First-principles data

Compound  Space group  System  Method  Remark  Conduction-band effective mass [m_0]
Ti$_2$CaGeO$_6$  Fm-3m  -  DFT (PBEsol)  -  0.56
SiGe$_5$N$_8$  Pm  +1.6% biaxial strain in the (001) plane  RPBE  -  0.30
TiZrPbSrO$_6$  F-43m  +1.2% biaxial strain in the (001) plane  DFT (PBE)  doubtful  0.72
InScN$_2$  P-3m1  -  DFT (LDA)  -  0.36
Zr$_2$S$_3$Se  P3m1  -  DFT (LDA)  doubtful: the gap is so narrow that the bands may be inverted  0.48
half-Heusler NiHfSi  -  +1.5% biaxial strain in the (001) plane  DFT (r2SCAN)  doubtful  0.74
Pb2TiHfO6  P4/mmm  -  DFT (r2SCAN)  doubtful  0.80
NbTaAg$_2$O$_6$  R3  -  DFT (PBEsol)  -  0.83
Al$_2$GaP$_3$  P3m1  -  PBEsol+D3  -  0.32
LiHNb$_2$O$_6$  R3  at 1.5 GPa  DFT (PBE)  doubtful: the k-points may have missed a band edge, or a crossing of bands  1.77
GeHf$_2$O$_6$  C2  -  DFT (PBEsol)  -  0.58
LiHTa$_2$O$_6$  R3  -  AM05  doubtful  1.43
In3GaSe3S  P3m1  -3% biaxial strain in the (0001) plane  PBE+D3  -  0.12
MoS2  -  sheet  RPBE  -  0.46
Ti$_2$SrBaO$_6$  P4mm  -  revPBE  -  0.60
SnTi$_2$PbO$_6$  P4/mmm  at 1.5 GPa  TPSS  doubtful  0.66
MgO  Fm-3m  -  RPBE+D3  -  0.35
TaBa$_2$ScO$_6$  Pmm2  -  optB88-vdW  -  0.48
LaAsS3  P21/m  -  AM05  -  0.43
InGaS3  R32  -  r2SCAN+D3(BJ)-ATM  -  0.10
Cd4HgS5  I-4m2  +4.5% shear strain between [100] and [001]  DFT (PBE)  -  0.09
NbTaLi$_2$O$_6$  R3  +1.6% biaxial strain in the (0001) plane  DFT (PBEsol)  doubtful  1.31
W$_4$S$_5$Se$_3$  Cm  -1% uniaxial strain along [001]  GFN1-xTB (tight binding)  doubtful  0.78
VNb$_2$TaO$_{10}$  Pm  -1.5% uniaxial strain along [100]  r2SCAN+D3(BJ)  doubtful  1.55